Simulation summary

compound  space group  functional  remark  magnetic moment [μB per atom]
Ga3AlN4  P21/m  HSEsol  -  0.00
As2Zr  Pnma  r2SCAN  -  0.00
Hg10Zn6BeTcO18  P1  r2SCAN  the magnetic order is undecided  0.08
Au3Sb4Sm2Y  Cc  r2SCAN  4f moments left out  0.00
NbRhSi  Pnma  r2SCAN  -  0.00
O2Sc5  C2/c  r2SCAN  -  0.00
SiTa2Te6W  Pnma  r²SCAN+rVV10  -  0.00
O6WY2  P2_12_12_1  HSE06  -  0.00
sodalite-type Al6Ca4O13  -  r²SCAN+rVV10  -  0.00
I2O14Zn6  P-1  r2SCAN  the magnetic order is undecided  0.01
NbBe3  P63/mmc  r2SCAN  -  0.00
S4Zr3  Cmmm  r²SCAN+rVV10  -  0.00
PdPt2Ag12Au21  P-3m1  r2SCAN  -  0.00
GaAlSbAs  I212121  r²SCAN+rVV10  -  0.00
CdHg5S4Te2  C2  r²SCAN+rVV10  -  0.00
CdHgTe4Zn2  I-4  r²SCAN+rVV10  -  0.00
BiTa7V7ReO40  Cm  r²SCANh  -  0.00
Pd3Se8  R-3  r2SCAN  -  0.00
Rh2TlAs2  I4/mmm  PBEsol  -  0.00
HfPd3  I4/mmm  r2SCAN  -  0.00
BaCaFe2O5  P4/mmm  r²SCAN+U  -  0.00
LaPd6S8Th  Pm-3  PBEsol  -  0.00
Ba3InN  Pm-3m  r2SCAN  -  0.00
Cu3MnP2  R-3m  r2SCAN  -  0.00
AsIn2O8V  Pmma  r2SCAN  -  0.00
Ga31ISb16Sn8TcTe7  Cm  r²SCAN+rVV10  the magnetic order is undecided  0.02
NaPd3Si2  Imm2  r2SCAN  -  0.00
PdPt3Pb4  P-3m1  r2SCAN  -  0.00
Al8Cu16In8S31Sn  P1  r²SCANh  -  0.00
Al4C4Zr  P-3m1  r2SCAN  -  0.00
Ag2Ga3In7S16  R3m  r2SCAN  -  0.00
CuF6V  P-1  r2SCAN  -  0.00